DFT results

CrSi2 (P6422), +2.4% uniaxial strain along [0001], other dimensions held by GGA-PBEsol => lowest zone-center optical phonon frequency (negative if imaginary) 202.3 cm⁻¹
CsYHf2O6 (P4/mmm, No. 123) by MACE-MPA-0 (machine-learned potential) => lowest zone-center optical phonon frequency (negative if imaginary) -156.4 cm⁻¹
Li5NCl2 (R-3m, No. 166), +0.75% [1-100] uniaxial strain by r²SCAN => lowest zone-center optical phonon frequency (negative if imaginary) 103.5 cm⁻¹, average ε_∞ 3.381, long-wavelength refractive index n_∞ averaged over polarisation directions 1.839
TiSi2 (Immm, No. 71) by SevenNet-l3i5 (machine-learned potential) => lowest zone-center optical phonon frequency (negative if imaginary) 219.3 cm⁻¹
MoS2, sheet by GGA-PBE => lowest zone-center optical phonon frequency (negative if imaginary) 276.8 cm⁻¹
ordered Sn0.25Si0.75 (P3m1, No. 156), at the lattice parameters of GeSi3 by PET-OMAD-S (machine-learned potential) => lowest zone-center optical phonon frequency (negative if imaginary) 16.16 cm⁻¹
FePdAgIn (F-43m, No. 216), at 4 GPa by PET-OMat-S (machine-learned potential) => lowest zone-center optical phonon frequency (negative if imaginary) 115.2 cm⁻¹
BeCd3S2Se2 (P3m1, No. 156) by GGA-PBEsol => lowest zone-center optical phonon frequency (negative if imaginary) 26.26 cm⁻¹
ordered Zr0.5Ti0.5VN2 (P2/m, No. 10) by MACE-MPA-0 (machine-learned potential) => lowest zone-center optical phonon frequency (negative if imaginary) -94.61 cm⁻¹
cubic K2SiF6 (Fm-3m) by GGA-PBEsol => lowest zone-center optical phonon frequency (negative if imaginary) 44.12 cm⁻¹, average ε_∞ 1.918, long-wavelength refractive index n_∞ averaged over polarisation directions 1.385, double refraction (n_e − n_o) 0.000; vs experiment: refractive index = 1.3391 (I1_1 type, at 589 nm)
HfW2TaSi4 (Pm, No. 6) by PET-OMat-S (machine-learned potential) => lowest zone-center optical phonon frequency (negative if imaginary) 78.67 cm⁻¹
WTaS2Te2, sheet by GGA-PBEsol => lowest zone-center optical phonon frequency (negative if imaginary) 76.76 cm⁻¹